Calculated properties

1. monoclinic NaAgN$_{2}$O$_{4}$ in Cm, #8: DFT-PBE calculated widest band gap in the vicinity of the Fermi level 1.817 eV, calculated HOMO-LUMO gap 1.817 eV
2. orthorhombic GeSiO$_{4}$(100) slab in Pmn2$_{1}$, #31, 7.0 Å slab: DFT (LDA) calculated smallest valence-to-conduction band gap at the same k-point 0.892 eV
3. orthorhombic CuSe$_{2}$(010) slab, 9.2 Å slab: DFT-PBEsol surface energy σ 0.25 J m-2
4. wurtzite GaAs(11$\bar{2}$0) slab in P6$_{3}$mc, #186, 8.1 Å slab: HSE06@PBE calculated VBM–CBM gap 1.96 eV; vs measured: GaAs (phase not stated): band gap 1.42 eV (approximate, undoped)
5. Mg2SnO4 in Pbam, (100) surface, 10.4 Å film: DFT-HSE06 calculated VBM–CBM gap 3.29 eV
6. tetragonal HfC in I4/mmm, #139, (001) biaxial strain, ε$_{∥}$ = +1%: DFT (LDA) DOS within ~0.4 eV of E$_{F}$ 0.153 states/eV per atom
7. HfZrTiN3 in Imm2, (010) surface, 8.9 Å film: DFT-r2SCAN (remark: doubtful: it includes the strain energy of another functional's geometry) surface energy σ 1.55 J m-2
8. trigonal Pb$_{3}$Si$_{2}$C$_{3}$ in P3m1, #156, freestanding sheet, 2-layer: DFT (LDA) (remark: doubtful) work function 4.55 eV
9. GaAlN$_{2}$, (11$\bar{2}$0) thin film, ~8 Å thick, outermost Ga replaced by B: RPBE ionization potential (IP) 5.17 eV
10. hexagonal ThPd$_{2}$H$_{2}$(11$\bar{2}$0) slab in P6/mmm, #191, 9.2 Å slab: r²SCAN+SOC work function 3.86 eV
11. orthorhombic TiNbSi$_{4}$ in Amm2, #38: PBE+D2 DOS within ~0.2 eV of E$_{F}$ 0.413 states/eV per atom
12. rock-salt BaSe(001) slab, 9.8 Å slab: LDA (VWN) (remark: doubtful: it includes the strain energy of another functional's geometry) surface energy σ 0.40 J m-2
13. hexagonal CoFe(11$\bar{2}$0) slab in P$\bar{6}$m2, #187, 4.8 Å slab: DFT-PBEsol average nearest-neighbor distance 2.295 angstrom, separation of the film's two opposite outermost atomic planes 4.020 angstrom, shortest interatomic distance d$_{min}$ 2.280 angstrom
14. BiSb$_{3}$Se$_{6}$, Sn$_\text{Sb}$ (site 1 of 3) in a sheet, substitution level 1/6: DFT (LDA) (remark: doubtful: it includes the strain energy of another functional's geometry) substitution energy E$_{sub}$ -0.09 eV
15. monoclinic BaAg$_{2}$HfO$_{4}$ in C2/m, #12: DFT-PBE atomic volume 18.5 Å3/atom
16. 1T-HfSe2 in P-3m1: rev-vdW-DF2 (remark: doubtful: it includes the strain energy of another functional's geometry) formation energy -1.35 eV per atom
17. trigonal NbWSSe$_{3}$ in P3m1, #156: DFT (LDA) (remark: doubtful) DOS within ~0.4 eV of E$_{F}$ 0.406 states/eV per atom
18. trigonal BeZn$_{3}$S$_{3}$Se(11$\bar{2}$0) slab in P3m1, #156, 7.5 Å slab: DFT-PBEsol CBM depth below vacuum 3.30 eV
19. 2H-SiC(10$\bar{1}$0) slab, film thickness: 10.7 Å, termination: H: DFT-PBE ionization potential (IP) 4.95 eV
20. GaAl2N3 in P3m1, neutral Ga-on-Al antisite (site 3 of 4), 48-atom cell, from the pure elements: DFT-PBE formation enthalpy 1.91 eV
21. ZrTa2C3 in Immm, (001) surface, 14.5 Å film: DFT-PBE calculated VBM–CBM gap 0.00 eV
22. orthorhombic Li$_{2}$GeO$_{3}$ in Cmc2$_{1}$, #36, Si$_\text{Ge}$, substitution level 1/6: PET-OMat-S (machine-learned potential) substitution energy E$_{sub}$ -3.31 eV
23. FeB-type HfSi(100) slab, 10.3 Å slab: DFT-r2SCAN surface energy σ 2.62 J m-2
24. RhB in P63/mmc, S substituting for B, 1 in 16: DFT-PBE DOS within ~0.4 eV of E$_{F}$ 0.224 states/eV per atom
25. tetragonal Sr$_{2}$ZrSnO$_{6}$(100) slab in I4/m, #87, 11.6 Å slab: DFT-PBE average nearest-neighbor distance 2.145 angstrom, separation of the film's two opposite outermost atomic planes 10.83 angstrom, shortest interatomic distance d$_{min}$ 1.935 angstrom
26. FeAlO2Cl2 in Pmm2, sheet, 2 layers: rev-vdW-DF2 (remark: not the ground state; doubtful) net magnetization 0.66 μ_B/atom
27. hexagonal MgCdZnTe$_{3}$(10$\bar{1}$0) slab in P6$_{3}$mc, #186, 3.9 Å slab: revPBE CBM depth below vacuum 2.94 eV
28. Mg2SnSiN4 in I-4, (100) surface, 11.8 Å film: DFT (LDA) (remark: doubtful: it includes the strain energy of another functional's geometry) surface energy σ 3.10 J m-2
29. tetragonal HfZrO$_{4}$ in P$\bar{4}$2$_{1}$m, #113, neutral V$_\text{Hf}$, 24 atoms/cell: DFT-HSE06 calculated widest band gap in the vicinity of the Fermi level 3.035 eV, calculated HOMO-LUMO gap 1.365 eV, total spin magnetic moment of the cell 4 Bohr magnetons, maximum atom-resolved spin moment 0.914 Bohr magnetons
30. trigonal InGaP$_{2}$(11$\bar{2}$0) slab in P3m1, #156, 8.1 Å slab: HSE06@PBE ionization potential (IP) 5.83 eV
31. half-Heusler HfPtGe: AM05 hole eff. mass (directional harmonic avg.) 0.326 mₑ
32. monoclinic Ga$_{6}$P$_{2}$As$_{3}$Sb in Cm, #8: DFT-PBEsol atomic volume 22.7 Å3/atom